{"formula": "BaIr2RhGa4", "sg": "R-3m", "case": "Ni substituting for Ir, 1 in 8", "xc": "PET-OMat-S (machine-learned potential)", "energy of substitution [eV]": 0.35}
{"formula": "orthorhombic potassium manganese fluoride", "sg": "#62", "case": "cadmium replacing manganese (Cd(Mn)), sublattice concentration 1/8", "xc": "r2SCAN meta-GGA", "remark": "not the ground state; doubtful: two programs disagree under PBEsol", "energy of substitution [eV]": 1.51}
{"formula": "Y6Pt13Ga4", "sg": "#229", "case": "nickel replacing platinum (Ni(Pt)) (next to 6 Y), sublattice concentration 1/26", "xc": "HSE06 hybrid DFT", "energy of substitution [eV]": 2.17}
{"formula": "Sc9ZrIn2", "sg": "#123", "case": "yttrium replacing scandium (Y(Sc)) (site 1 of 4), sublattice concentration 1/18", "xc": "DFT (PBEsol)", "energy of substitution [eV]": 0.29}
{"formula": "VIr3", "sg": "Pm-3m", "case": "Nb substituting for V, 1 in 8", "xc": "OFR2", "remark": "doubtful: it includes the strain energy of another functional's geometry", "energy of substitution [eV]": -0.39}
{"formula": "ZnInGeAs3", "sg": "#8", "case": "gallium replacing zinc (Ga(Zn)), sublattice concentration 1/6", "xc": "r²SCAN+SOC", "remark": "doubtful: it includes the strain energy of another functional's geometry", "energy of substitution [eV]": 0.16}
{"formula": "coesite (silica)", "case": "magnesium replacing silicon (Mg(Si)) (site 2 of 2), sublattice concentration 1/8", "xc": "HSE06 hybrid DFT", "energy of substitution [eV]": 7.19}
{"formula": "SiGe", "sg": "#91", "case": "antimony replacing silicon (Sb(Si)), sublattice concentration 1/32", "xc": "TM", "remark": "doubtful: it includes the strain energy of another functional's geometry", "energy of substitution [eV]": 0.79}